We ran r²SCAN on RhSi in P213 (B20 structure, in tension along [110], other stresses relaxed) and found that its strain energy at 11.1% tensile strain is 93.4 meV/atom, its strain energy at 11.5% tensile strain is 99.0 meV/atom, its strain energy at 12.5% tensile strain is 112.1 meV/atom, its strain energy at 12.8% tensile strain is 116.0 meV/atom, its strain energy at 13.1% tensile strain is 120.2 meV/atom and its strain energy at 13.8% tensile strain is 127.9 meV/atom.
We ran harmonic transition-state theory on RPBE//rev-vdW-DF2 on the surface reaction W(CH3)6* + H* ⟶ W(CH3)5* + CH4* on the W(110) slab (remark: the path may rise further; a lower path, on which other bonds change too, may exist; only an estimate, as no saddle converged; further bonds break past the saddle) and found that its log10 of the forward rate constant in s⁻¹ at 200 °C, per site at unit coverages is 8.3, its log10 of the forward rate constant in s⁻¹ at 300 °C, per site at unit coverages is 9.0, its log10 of the forward rate constant in s⁻¹ at 400 °C, per site at unit coverages is 9.5 and its lg(k_rev/s⁻¹) at 300 °C, site-normalised, unit coverages is -15.1.
We ran rev-vdW-DF2//r2SCAN+rVV10 on the etch step CF3I(g) → CF2 (on 1 Al) + F (on 1 Al) + I (on 1 Al), where the CF2 is held only through its F, with no bond from its C to the surface (CF3I breaking its C-I bond) on AlN(10-10) (clean surface) (0.93 nm² surface cell) (remark: not checked against measurements) and found that its forward barrier from the adsorbed state is 0.94 eV and its ETS (relative to separated reactants) is -0.17 eV.
We ran transition-state theory with Eckart tunneling on CCSD(T)//ωB97X-D3(BJ) on the vapor-phase ligand metathesis of Si(CH3)4 with GeH4 giving SiH(CH3)3 and GeH3CH3 (remark: not checked against measurements; its basis overbinds saddles with such heavy atoms, so the barrier is probably too low) and found that its log10(k∞/cm³ molecule⁻¹ s⁻¹) at 100 °C is -61.1, its log10(k∞/cm³ molecule⁻¹ s⁻¹) at 200 °C is -50.9, its log10(k∞/cm³ molecule⁻¹ s⁻¹) at 300 °C is -44.2 and its log10(k∞/cm³ molecule⁻¹ s⁻¹) at 400 °C is -39.5.
We ran HSE06-D3(BJ)//r2SCAN+rVV10 with a ωB97M-V cluster correction on the etch step (*N)2(*NH)Si(CF3) + HF(g) → (*N)2(*NH)SiF + CHF3(g) (HF replacing CF3) on (0001) face of beta-Si3N4 carrying 6.0 NH2 and 6.0 NH groups per square nanometer (1.50 nm² surface cell) (remark: not checked against measurements) and found that its energy change on adsorption of the intact reactant (negative if bound) is -0.55 eV, its E_rxn (non-interacting products minus non-interacting reactants) is -1.78 eV, its reaction energy from separated reactants to adsorbed products is -2.07 eV and its desorption energy of the gas-phase product is 0.29 eV.
When an ordered monolayer of the thiol C11H22S (R-SH → RS* + ½ H2, R = undec-10-enyl) on clean rhodium (111) surface (coverage 4.02 molecules nm⁻², 1 per surface cell) is calculated with BEEF-vdW on rev-vdW-DF2 geometries (remark: not checked against measurements), the SAM formation energy per molecule vs the unfunctionalized surface and gas-phase precursor (negative if exothermic) is -2.19 eV and the φ (uncoated substrate) is 5.36 eV.
When Ge on Al's site next to N on O's site in α-Al2O3 in R-3c (charge +1, spin 1/2, about C1 symmetry, nucleus: O with 4 Al at 1.85 to 1.99 Å, 2.73 Å from the atom with the most spin) is calculated with PBEsol on HSE06 geometries, the isotropic part of the ¹⁷O hyperfine tensor is -0.82 MHz, the ¹⁷O dipolar hyperfine coupling T (A∥ = a_iso + 2T) is -3.35 MHz, the ¹⁷O quadrupole coupling constant is 2.18 MHz and the local spin population from Voronoi analysis is 0.018 electrons.
When B interstitial in a-Ta50C25N25 (inserted into the largest voids, then relaxed, average over sites) is calculated with r²SCAN (remark: not checked against measurements; a learned potential made the glass), the formation energy in the B-rich limit (bulk B reference) is 0.04 eV.
When H solute at the Σ9 (114)[1-10] STGB in fcc Cu (0.92 solute atoms/nm²) is calculated with GGA-PBEsol (remark: the same calculation in r2SCAN missed its lab check; a lower structure may exist), the strongest-binding-site segregation energy, relative to the most stable site in bulk Cu (negative if bound) is -0.11 eV.
We ran r2SCAN+rVV10//rev-vdW-DF2 on CCCC adsorbed on Al/Ru-terminated RuAl(110) (remark: the same calculation in rev-vdW-DF2 missed its lab check; the slab's lower magnetic state isn't used) and found that its ΔEf [CH4(g)/H2(g) reference] is 6.55 eV.
When one Co adatom at the A step of Au(111), the step with a square microfacet is calculated with r2SCAN+rVV10 (remark: this method missed its lab check on metal adatoms), the atomic adsorption energy at the ascending step edge, relative to the free atom (negative if bound) is -3.957 eV.
We ran r²SCAN on layered hexagonal AlN doped with 4.17 cat% Nd, held flat (σ = 0, single SQS configuration, Al46Nd2N48) (remark: not checked against measurements) and found that its lattice parameter a is 3.327 Å and its unit-cell edge c is 4.236 Å.